formula	symmetry	system	method	remark	result
CdS	R3m	bismuth-on-sulfur substitution (Bi_S) (site 3 of 3), on 1 of 12 sublattice sites	r2SCAN+D3(BJ)-ATM	doubtful: the moment doesn't fit the electron count, so bands are partly filled on this k-mesh	total spin moment per cell 0.778 μB; maximum atom-resolved spin moment 0.246 μB
stannite Cu2ZnGeS4	-	silicon-on-zinc substitution (Si_Zn), on 1 of 4 sublattice sites	r2SCAN+rVV10	doubtful	total spin moment per cell 0.380 μB; maximum atom-resolved spin moment 0.035 μB
K3TaSe2Po2	Fmm2	tungsten-on-tantalum substitution (W_Ta), on 1 of 4 sublattice sites	PBEsol	doubtful: the cell isn't fully relaxed	total spin moment per cell 1 μB; maximum atom-resolved spin moment 0.506 μB
Ba2IrMnO6	Fm-3m	neutral missing manganese atom (v_Mn), periodic cell with 40 atoms	HSE06	doubtful	total spin moment per cell 5.748 μB; maximum atom-resolved spin moment 3.885 μB
AgBC4N4	P-43m	gallium-on-nitrogen substitution (Ga_N), on 1 of 16 sublattice sites	r2SCAN	-	total spin moment per cell 2 μB; maximum atom-resolved spin moment 0.809 μB
MgMnC2O6	R-3	neutral missing manganese atom (v_Mn), periodic cell with 40 atoms	mBEEF	-	total spin moment per cell 13 μB; maximum atom-resolved spin moment 4.515 μB
SrCa5Se6	C2/m	arsenic-on-selenium substitution (As_Se) (site 1 of 2), on 1 of 18 sublattice sites	PBEsol	doubtful: the moment doesn't fit the electron count, so bands are partly filled on this k-mesh	total spin moment per cell 0.667 μB; maximum atom-resolved spin moment 0.293 μB
Ge2VF8	C2/m	neutral interstitial lithium atom (Li_i), periodic cell with 33 atoms	r2SCAN+D3(BJ)	-	total spin moment per cell 4 μB; maximum atom-resolved spin moment 1.556 μB
Li8PtO6	R-3	nitrogen-on-oxygen substitution (N_O), dopant: N, 4.17%	r2SCAN+rVV10	-	total spin moment per cell 1 μB; maximum atom-resolved spin moment 0.595 μB
SnGeSi2O8	Pm	nitrogen-on-oxygen substitution (N_O) (site 2 of 8), dopant: N, 6.25%	r2SCAN	-	total spin moment per cell 0.999 μB
Li4WO5	P-1	cobalt-on-lithium substitution (Co_Li) (site 2 of 5), on 1 of 16 sublattice sites	PBEsol+SOC	-	total spin moment per cell 2.004 μB; maximum atom-resolved spin moment 2.046 μB; magnitude of the largest atomic orbital magnetic moment 0.120 μB
SrI2	Pbca	tellurium-on-iodine substitution (Te_I) (3-fold site), on 1 of 16 sublattice sites	r2SCAN	-	total spin moment per cell 1 μB
LaPS	Pnma	germanium-on-phosphorus substitution (Ge_P), on 1 of 8 sublattice sites	PBEsol+D3	doubtful	total spin moment per cell 0.248 μB; maximum atom-resolved spin moment 0.082 μB
SrV2O5	Pmmn	iron-on-vanadium substitution (Fe_V), on 1 of 8 sublattice sites	r2SCAN	doubtful: the moment doesn't fit the electron count, so bands are partly filled on this k-mesh	total spin moment per cell 3.626 μB; maximum atom-resolved spin moment 3.680 μB
CeSeH	P63/mmc	I substituting for Se, 1 in 8	LDA	-	total spin moment per cell 8.459 μB; maximum atom-resolved spin moment 0.937 μB
In3Al3B2N8	Cmm2	tin-on-indium substitution (Sn_In) (site 2 of 2), on 1 of 6 sublattice sites	PBEsol	doubtful	total spin moment per cell 0.500 μB; maximum atom-resolved spin moment 0.056 μB
LiTlCl4	C2/m	neutral missing chlorine atom (v_Cl) (next to 2 Li and 1 Tl), periodic cell with 36 atoms	r2SCAN+D3(BJ)	doubtful: the moment doesn't fit the electron count, so bands are partly filled on this k-mesh	total spin moment per cell 0.500 μB; maximum atom-resolved spin moment 0.136 μB
LaAlTa2O8	Cm	fluorine-on-oxygen substitution (F_O) (site 4 of 8), dopant: F, 12.5%	r2SCAN+D3(BJ)	doubtful	total spin moment per cell 0.333 μB; maximum atom-resolved spin moment 0.076 μB
vacancy-ordered double perovskite Rb2HfCl6	Fm-3m	neutral Hf interstitial, 36-atom cell	PBEsol	doubtful: the moment doesn't fit the electron count, so bands are partly filled on this k-mesh	total spin moment per cell 0.500 μB; maximum atom-resolved spin moment 0.191 μB
Sr2CaNAs	Imma	carbon-on-arsenic substitution (C_As), on 1 of 6 sublattice sites	r2SCAN	-	total spin moment per cell 1 μB
V3MnGa2C2	P3m1	neutral interstitial hydrogen atom (H_i), periodic cell with 32 atoms	r2SCAN+rVV10	doubtful	total spin moment per cell 11.16 μB
Se2S	P2_1	antimony-on-selenium substitution (Sb_Se) (site 2 of 2), on 1 of 24 sublattice sites	r2SCAN+rVV10	-	total spin moment per cell 1 μB; maximum atom-resolved spin moment 0.288 μB
chalcopyrite CuBS2	-	lead-on-copper substitution (Pb_Cu), dopant: Pb, 10%	MGGAC	doubtful	total spin moment per cell 0.256 μB; maximum atom-resolved spin moment 0.043 μB
ilmenite-type ZnGeO3	R-3	gold-on-zinc substitution (Au_Zn), on 1 of 8 sublattice sites	LDA	-	total spin moment per cell 0.999 μB; maximum atom-resolved spin moment 0.502 μB
Mg3ZnGe2O8	R-3m	Sb substituting for Ge, 1 in 4	mTASK	-	total spin moment per cell 0.996 μB; maximum atom-resolved spin moment 0.215 μB
Li2LaBiSe4	P2/m	antimony-on-selenium substitution (Sb_Se) (next to 2 Bi, 1 La and 3 Li), on 1 of 16 sublattice sites	BLYP	doubtful	total spin moment per cell 0.005 μB; maximum atom-resolved spin moment 0.001 μB
ordered Ga0.75Al0.25N	P3m1	carbon-on-nitrogen substitution (C_N) (site 8 of 8), dopant: C, 12.5%	LDA	doubtful	total spin moment per cell 0.173 μB; maximum atom-resolved spin moment 0.052 μB
Ca2AgZn2P3	P6_3/mmc	neutral phosphorus antisite on the zinc site (P_Zn), periodic cell with 48 atoms	r2SCAN+rVV10	doubtful	total spin moment per cell 0.389 μB; maximum atom-resolved spin moment 0.104 μB
WMoS3Se	Pmc2_1	antimony-on-sulfur substitution (Sb_S) (site 3 of 3), on 1 of 12 sublattice sites	r2SCAN-L	doubtful: the moment doesn't fit the electron count, so bands are partly filled on this k-mesh	total spin moment per cell 0.880 μB; maximum atom-resolved spin moment 0.121 μB
chalcopyrite CdGeP2	-	silicon-on-phosphorus substitution (Si_P), dopant: Si, 6.25%	PBEsol	doubtful	total spin moment per cell 0.403 μB; maximum atom-resolved spin moment 0.082 μB
24R-SiC	-	cadmium-on-silicon substitution (Cd_Si) (site 1 of 8), dopant: Cd, 4.17%	r2SCAN+D4	-	total spin moment per cell 2 μB; maximum atom-resolved spin moment 0.276 μB
Pb2FeNbO6	I4/mmm	thallium-on-lead substitution (Tl_Pb), on 1 of 6 sublattice sites	HSE12s	not the ground state; doubtful	total spin moment per cell 14.06 μB